DFT results

| crystal | symmetry | system | lab value | functional | remark | formation energy [eV atom⁻¹] |
|---|---|---|---|---|---|---|
| Cu2AlN2I | I-4m2, tetragonal | - | - | DFT (r2SCAN) | doubtful: it includes the strain energy of another functional's geometry | -0.03 |
| Ti3PtSi4 | Pm, monoclinic | - | - | DFT (PBEsol) | - | -0.66 |
| Ta8C3N5 | Pmm2 | Pmm2 order with 42% unlike pairs | - | DFT (PBE) | - | -0.80 |
| ilmenite-type MgGeO3 | R-3 | - | MgGeO3 (phase not stated): formation enthalpy = -1208.3 kJ/mol, or -2.5046 eV/atom (298 K) | r2SCAN+rVV10 | - | -2.41 |
| Pb3Mg2S4Se | R3m | - | - | DFT (PBE) | - | -0.82 |
| MnHfO2Br2 | Cmm2 | - | - | rev-vdW-DF2 | - | -2.20 |
| Sr2PbHfO6 | Fm-3m | - | - | DFT (r2SCAN) | - | -2.79 |
| Mg4Zn3O7 | Imm2 | - | - | AM05 | doubtful: it includes the strain energy of another functional's geometry | -2.28 |
| AsBNP | P3m1, trigonal | - | - | DFT (r2SCAN) | - | 0.28 |
| TaNbS5 | Amm2, orthorhombic | - | - | DFT (PBEsol) | - | -0.64 |
| AgCu3InBi | P-6m2 | - | - | PET-OMat-S (machine-learned potential) | - | 0.26 |
| Sn2CGe | P-4m2, tetragonal | - | - | DFT (PBE) | doubtful: it includes the strain energy of another functional's geometry | 0.63 |